Crystal & Symmetry & System & Method & Remark & Result \\
\hline
dissociative ionization of gaseous CrO$_{2}$(NH$_{2}$)$_{2}$ to CrO$_{2}$(NH$_{2}$)⁺ + NH$_{2}$ + 2e⁻ by electron impact & - & - & ωB97M-V//ωB97X-D3(BJ) & not checked against measurements; a structure keeps a stray imaginary mode & thermochemical threshold energy at 0 K 12.25 eV \\
O on Se's site in free-standing monolayer SnSe (puckered) & - & - & dielectric-dependent range-separated hybrid r²SCAN & the defect holds the carrier little better than the perfect sheet does; one charge is never the lowest in HSE06 (negative U); such values missed their lab check & transition level above valence band (0/-1) 1.92 eV; transition level below conduction band (0/-1) 0.27 eV; transition level relative to the vacuum level (0/-1) -3.17 eV \\
interstitial sulfur impurity just beneath the (0001) face of ruthenium & - & areal sulfur concentration 1.7 nm⁻², lowest-energy configuration with the atom 2.15–4.3 Å below the surface & RPBE on rescaled rev-vdW-DF2 geometries & the same calculation in rev-vdW-DF2 missed its lab check on pure metals; metastable, as a structure with a displaced host atom lies lower & absorption energy (S taken from gaseous H2S minus H2, negative if exothermic) 4.33 eV; energy relative to S on the surface 6.47 eV \\
surface reaction chd(ads) → cyclo[CH$_{2}$CHCHCHCHCH](ads) + H(ads) on W(110) & - & chd: 1,3-cyclohexadiene & harmonic transition-state theory on RPBE//rev-vdW-DF2 & - & log10 of the forward rate constant in s⁻¹ (200 °C) 11.7; log10 of the forward rate constant in s⁻¹ (300 °C) 12.0; log10 of the forward rate constant in s⁻¹ (400 °C) 12.3; log10 of the backward rate constant in s⁻¹ (300 °C, per site at unit coverages) 6.3; log10 of the reaction probability per collision from the gas (300 °C) 0.0 \\
amorphous In-Zn oxide (In:Zn = 1:3) & - & Zn atom (bonded to 3 O and 2 H; to 4 O without the defect; 1.70 Å from the defect) at an O vacancy holding two H (charge 0; as two H on metals; the missing O was bonded to 1 In and 3 Zn; nearest metals Zn at 1.9 Å, Zn at 2.1 Å, Zn at 2.2 Å, In at 2.3 Å and Zn at 3.0 Å) & DFT (r2SCAN) & not checked against measurements; a learned potential made the glass; with the core hole its sign may differ & initial-state Zn 1s binding-energy shift (relative to its element's mean in the defect-free film) 0.56 eV; initial-state Zn 1s binding-energy shift (relative to the same atom without the defect) 0.47 eV \\
Mg$_{3}$Pd & P6$_{3}$cm, No. 185 & structure optimized with r2SCAN & r²SCAN + Boltzmann transport with a constant mean free path & this method missed its lab check; the bands' parts of the mean Hall coefficient nearly cancel, so unequal scattering could change even its sign & apparent carrier density from the size of the mean Hall coefficient at 295 K 21.7 ×10²² cm⁻³; Hall mobility at 295 K per nm of mean free path 0.225 cm²/(V s) \\
isolated system of one neutral hydrogen atom and one neutral platinum atom & - & lowest-lying state found, classical elastic scattering, repulsive part of the interaction, vs. relative kinetic energy & scalar-relativistic Hartree-Fock & not checked against measurements & momentum-transfer cross section (at 100 eV) 1.17 Å²; momentum-transfer cross section (at 300 eV) 0.595 Å²; momentum-transfer cross section (at 1000 eV) 0.233 Å²; momentum-transfer cross section (at 3000 eV) 0.0860 Å² \\
amorphous InGaZnO4 & - & Ga atom (bonded to 5 O; 3.02 Å from the defect) at interstitial H (charge +1; as a hydroxyl; nearest metals In at 2.6 Å, In at 2.7 Å, Ga at 3.0 Å, Ga at 3.0 Å and Zn at 3.4 Å) & HSE06 on r²SCAN geometries & such values missed their lab check; a learned potential made the glass & quadrupole coupling C_Q of ⁷¹Ga 13.8 MHz \\
AlN (wurtzite), Zn content 8.33% and Sn content 8.33% of cation sites & - & σ = 0, monodomain, single SQS configuration, Al$_{40}$Zn$_{4}$Sn$_{4}$N$_{48}$ & DFT (PBEsol) & not checked against measurements & piezoelectric constant e33 1.62 C/m²; piezoelectric constant e31 -0.66 C/m²; piezoelectric constant e15 -0.38 C/m²; piezoelectric constant e31,f of a clamped film -1.18 C/m² \\
Zr adatom on free-standing DV-graphene with 4 rim C atoms exchanged for N & - & - & RPBE on r²SCAN+rVV10 geometries & not checked against measurements; leaving the opening costs more & barrier to pass through the sheet from where it lands 1.44 eV \\
regular O atom near the a-SiO$_{2}$/a-InGaZnO$_{4}$ interface & - & 1.2 Å into the amorphous InGaZnO4 from interface 2, total charge +1, reaction: O-H → H on another O, sought towards the channel's middle & DFT (r2SCAN) & one path at one site in one model; only H's modes are counted; not checked against measurements & zero-point correction to the forward barrier (with hydrogen) -0.145 eV; zero-point correction to the forward barrier (with deuterium) -0.102 eV; zero-point correction to the reverse barrier (with hydrogen) -0.148 eV; zero-point correction to the reverse barrier (with deuterium) -0.105 eV; zero-point correction to the reaction energy (with hydrogen) 0.003 eV; zero-point correction to the reaction energy (with deuterium) 0.002 eV \\
monoclinic ZrO2 & P21/c & interstitial Zr, charge +1, spin 1/2, about C1 symmetry, nucleus: Zr with 7 O at 2.06 to 2.33 Å and 1 Zr at 2.57 Å, 2.57 Å from the atom with the most spin & DD-PBE0 on HSE06 geometries & - & net spin on the atom (in its Voronoi cell) 0.055 electrons \\
gaseous Ru(dmpd)2 & - & name: bis(2,4-dimethylpentadienyl)ruthenium & r²SCAN-D4//ωB97X-D3(BJ) & not checked against measurements; the ion is at best metastable & adiabatic electron affinity (the anion is rearranged) -0.11 eV; anion vertical detachment energy (the anion is rearranged) 1.27 eV \\
antipolar orthorhombic (Pbca) ZrO2 with Er on 12.5% of the cation sites and compensating vacancies on 3.12% of the O sites & - & stress-free, one quasi-random Zr28Er4O62 cell & DFT (r2SCAN) & not checked against measurements; a more distorted form of the stress-free polar phase is lower & energy relative to the polar Pca21 phase -15.0 meV per formula unit \\
TaNi3 & Pmmn & r2SCAN structure, axes a < c < b & LAK & - & ballistic conductance per area (across the (111) plane) 0.532 ×10¹⁵ S/m² \\
the aqueous equilibrium [Co(H2O)6]²⁺ + C3H6NO2⁻ ⇌ [Co(C3H6NO2)(H2O)4]⁺ + 2 H2O & - & ligand, in any protonation state: L-alaninate & ωB97M-V/SMD//B3LYP-D4 with no outer waters & this method missed its lab check; the method's mean absolute error on like measurements is 8.1 log units & log10 of the binding constant at 25 °C 13.4; standard Gibbs energy of reaction at 25 °C -76.4 kJ/mol \\
the aqueous cleavage of the Si-O bond of Si(OH)F2-OSiH3 (a cluster model of SiO2) by F⁻ with NH4⁺ & - & 3 further explicit waters, etchant at 1 mol/L, its parts already together, associative path & LC-ωPBE-D3(BJ)/SMD//B3LYP-D4 & this method missed its lab check & Gibbs energy of the third intermediate relative to the separated reactants (adduct, 25 °C) 33.5 kJ/mol; Gibbs energy of the product complex relative to the separated reactants (25 °C) -1.9 kJ/mol \\
isolated system of one neutral niobium atom and one neutral tantalum atom & - & lowest electronic state found, relative to the separated-atom limit & scalar-relativistic LDA & not checked against measurements; lacks spin-orbit coupling, which matters here & interaction energy (1.1 Å apart) 122.9 eV; interaction energy (1.2 Å apart) 72.18 eV; interaction energy (1.3 Å apart) 40.90 eV; interaction energy (1.4 Å apart) 21.49 eV; interaction energy (1.5 Å apart) 9.593 eV; interaction energy (1.6 Å apart) 2.566 eV \\
bixbyite In$_{2}$O$_{3}$ & - & Ar interstitial & DFT (r2SCAN) & this charge state isn't settled & Bader charge of the Ar atom (defect charge +3) 0.04 e; Bader charge of the Ar atom (defect charge +1) 0.00 e \\
monocation [Ru(C$_{2}$H$_{4}$NO$_{2}$)(OH)(H$_{2}$O)$_{3}$]⁺ in water solution & - & octahedral, doublet, ligand bound by 1 amine N and 1 carboxyl O; ligand, in any protonation state: glycinate & ωB97M-V/SMD//B3LYP-D4 with no outer waters & - & intrinsic atomic orbital charge on Ru 1.29 e; intrinsic atomic orbital charge on the glycinate ligand -0.34 e; mean intrinsic atomic orbital charge per water ligand 0.18 e; intrinsic atomic orbital charge on the hydroxide ligand -0.49 e; intrinsic atomic orbital charge on the most positive H 0.446 e; spin population on Ru 0.87 \\
the reaction CH2NH* → CH2* + NH* on Al/Sc-terminated Al3Sc(111) & - & - & harmonic transition-state theory on optB88-vdW//rev-vdW-DF2 & the same calculation in rev-vdW-DF2 missed its lab check on barriers & log10 of the forward rate constant in s⁻¹ (200 °C) 3.7; log10 of the forward rate constant in s⁻¹ (300 °C) 5.5; log10 of the forward rate constant in s⁻¹ (400 °C) 6.7; log10 of the backward rate constant in s⁻¹ (300 °C, per site at unit coverages) -5.5; log10 of the reaction probability per collision from the gas (300 °C) 0.0 \\
bare Cu(111) versus amorphous SiO2 with 4.1 OH per nm² & - & initial uptake of isopropoxodimethylaluminium after the inhibitor acetic acid (100 Pa; a layer with a one-molecule gap in each cell wherever it stays), precursor at 10 Pa & transition-state theory on optB88-vdW//r²SCAN+rVV10 (no better than guessing on published processes) & r2SCAN+rVV10 missed its lab check on sticking probabilities; first steps on ideal surfaces, not a film's selectivity; one patch of a glass that a learned potential made; the reference surface relaxed to a lower form; the slab has a lower form; this approach missed its lab check on selectivity; uptake on Cu(111) may be too low & log10 of the uptake rate on Cu(111) over that on SiO2 (150 °C) 0.0 \\
a-Si$_{3}$N$_{4}$ with 4.3 NH$_{2}$/nm² and 4.3 NH/nm² & - & adsorbed product of the step N-H* + SiMe3(NMe2) → N-SiMe3* + HNMe2, at a coverage of 0.86/nm² & r²SCAN on r²SCAN+rVV10 geometries & one small patch, and a learned potential made the glass; the surface is metastable, as it has a lower form; the product may have lower forms & shift of the vacuum level by the adsorbate (relative to the adsorbate-free surface) 0.22 eV \\
Ruddlesden-Popper phase Ba$_{4}$Hf$_{3}$O$_{10}$ & - & space group I4/mmm, zero stress & r²SCAN+rVV10 & not checked against measurements & effective coordination number of Hf 6; largest displacement of Hf from its ideal site 0.03 Å; largest displacement of O from its ideal site 0.03 Å \\